compound & symmetry & system & method & remark & ΔE$_{sub}$ [eV] \\
\hline
K$_{3}$NaZn$_{2}$Sn$_{2}$ & #6 & cesium dopant on a potassium site (Cs$_{K}$) (site 3 of 3), substitution level 1/12 & r2SCAN+rVV10 & - & 0.01 \\
BaCaZnBi$_{2}$ & #36 & germanium dopant on a bismuth site (Ge$_{Bi}$) (8-fold site), substitution level 1/12 & SevenNet-l3i5 (machine-learned potential) & - & 0.39 \\
W & #223 & substitutional iron (Fe$_{W}$) (12-fold site), substitution level 1/32 & PBEsol & - & 0.27 \\
Pt$_{2}$AgGa & #123 & germanium dopant on a gallium site (Ge$_{Ga}$), substitution level 1/8 & r2SCAN+SOC & - & 1.03 \\
chalcopyrite MgSiAs$_{2}$ & - & antimony dopant on a magnesium site (Sb$_{Mg}$), substitution level 1/16 & MACE-MPA-0+D3(BJ) (machine-learned potential) & - & 1.69 \\
EuPt$_{4}$In & #216 & yttrium dopant on a europium site (Y$_{Eu}$), substitution level 1/4 & r²SCAN & - & -0.51 \\
rhombohedral perovskite LaAlO$_{3}$ & - & sodium dopant on a lanthanum site (Na$_{La}$), substitution level 1/8 & TM & doubtful: it includes the strain energy of another functional's geometry & 8.10 \\
BaSrRhGe & #160 & magnesium dopant on a strontium site (Mg$_{Sr}$), substitution level 1/7 & rev-vdW-DF2 & doubtful: it includes the strain energy of another functional's geometry & 0.92 \\
CuInO$_{3}$ & #160 & fluorine dopant on an oxygen site (F$_{O}$) (site 3 of 3), substitution level 1/21 & r²SCAN & - & -1.40 \\
Chevrel-phase Mo$_{6}$TlS$_{8}$ & - & selenium dopant on a sulfur site (Se$_{S}$) (3-fold site), substitution level 1/16 & PET-OMAD-S (machine-learned potential) & - & 0.56 \\
A15 Mo$_{3}$Ir & - & zinc dopant on an iridium site (Zn$_{Ir}$), substitution level 1/8 & HSE06 & doubtful: it includes the strain energy of another functional's geometry & 0.42 \\
SrPd$_{2}$Al & #166 & barium dopant on a strontium site (Ba$_{Sr}$), substitution level 1/8 & PBEsol & - & 0.15 \\
Sr$_{2}$CaO$_{3}$ & #164 & barium dopant on a strontium site (Ba$_{Sr}$), substitution level 1/8 & r²SCAN & - & 0.84 \\
Ta6MoC7 & C2/m & Hf substituting for Ta (site 1 of 3), 1 in 18 & PBEsol & - & -0.76 \\
SnSb$_{2}$Te$_{4}$ & #166 & gallium dopant on a tin site (Ga$_{Sn}$), substitution level 1/4 & rev-vdW-DF2 & - & 0.23 \\
HfZrSSe3 & P-3m1 & Sc substituting for Hf, 1 in 8 & HSE06+D3(BJ) & doubtful: it includes the strain energy of another functional's geometry & 0.38 \\